Computed values

Compound & Symmetry & Method & Elastic modulus C11 [GPa] & Elastic modulus C12 [GPa] & Elastic modulus C44 [GPa] \\
\hline
Na2O (sodium monoxide) & Pn-3m & RPBE & 22.80 & 27.66 & 14.25 \\